* the reaction MoCl5(g) + 5/2 H2O(g) → Mo(s) + 5/4 O2(g) + 5 HCl(g): r2SCAN+rVV10//rev-vdW-DF2 (remark: this method missed its lab check, putting depositions too far uphill) ΔE_rxn (electronic) 6.98 eV, ΔG_rxn (200 °C, each gas at 1 bar) 4.89 eV, ΔG_rxn (300 °C, each gas at 1 bar) 4.55 eV, ΔG_rxn (400 °C, each gas at 1 bar) 4.20 eV
* cluster of 2 molybdenum atoms on the (101) face of α-cristobalite SiO₂ bearing 4.9 NH₂ groups per square nanometer, best structure from the search, no reaction with the substrate: GGA-PBEsol (remark: the same calculation in r2SCAN+rVV10 missed its lab check; the surface is metastable, as it has a lower form) average adatom–adatom binding energy per atom of the cluster, isolated-adatom reference (positive = attractive) 2.59 eV, detachment energy of one atom to an isolated adatom 5.18 eV, excess energy per atom relative to the bulk metal 4.12 eV, average energy per atom needed to remove all atoms of the cluster from the surface to vacuum as free atoms 3.00 eV